Simulation summary

Formula	Space group	Case	Method	Remark	Result
Rb2TeBr4I2	I4/m	Se substituting for Br, 1 in 20	mBEEF	-	net spin moment of the cell 1.002 μB; largest spin moment on one atom 0.500 μB
Ti3AlC	Pm-3m	O substituting for C, 1 in 8	HSE	-	density of states within about 0.4 eV of the Fermi level 0.519 states/eV per atom
KYIn2I6	R3	neutral I vacancy (4-fold site), 30-atom cell, from the pure elements	r2SCAN+D3(BJ)	doubtful: it includes the strain energy of another functional's geometry	formation energy 3.35 eV
Sn2SiGeO8	C2, #5	-	GGA-PBEsol	-	shear modulus (Hill average) 12.63 GPa; Young's modulus (Hill average) 24.95 GPa; highest zone-centre vibration of the computed cell 990.2 cm⁻¹; Poisson's ratio (Hill average) -0.012; longitudinal speed of sound in a polycrystal 2.473 km/s; transverse speed of sound in a polycrystal 1.759 km/s